Calculated properties

compound  symmetry  case  lab value  functional  remark  result
Fe3Si  Fm-3m  -  saturation moment per atom = 1.21 μB (D0_3 (AlFe3 type), 6.5 K)  r²SCAN  -  magnetization M 1.64 μB per atom
AgPd₃S₄  #84  -  -  r²SCAN  -  shear modulus of elasticity 26 GPa; Young's modulus E 72 GPa
InF3  Cmcm  -  InF3 (R-3c): formation enthalpy = -1189.9 kJ/mol (298 K)  r²SCAN  -  formation energy per atom -2.79 eV atom⁻¹
Mg3AuAl3Ge2  P-62m  -  -  r²SCAN  -  magnetization M 0.00 μB per atom
CaNiO3  P63/mmc  -  -  r2SCAN+U  -  atomic volume 10.9 Å^3/atom
Cs2MgSnTe4  I-42m  -  -  r²SCAN  -  electronic dielectric permittivity εel (r2SCAN meta-GGA) 5.64
Sc3Ni2  P-1  (10-1) surface, no spin  -  r²SCAN  -  work function 3.09 eV
Cu₁₆MgZn₇Ge₈S₃₂  #111  (110) slab  -  r²SCAN  may be polar  surface energy per unit area 0.58 J/m²
Hf₂Fe₃Si  #194  -  -  r²SCAN  -  E_form of the lowest-energy stoichiometric antisite pair 0.97 eV
spinel ZnFe₂O₄  #227  (310) slab  -  HSE06, as a correction to r2SCAN+rVV10  -  ionization energy I from DFT-HSE06 7.02 eV; HSE06 electron affinity of the most stable surface 3.75 eV
matlockite-type BaIF  P4/nmm  -  -  r²SCAN  -  magnetization M 0.00 μB per atom
Ba₃SiO₅  #140  -  -  r2SCAN+rVV10  -  shear modulus of elasticity 43 GPa; Young's modulus E 111 GPa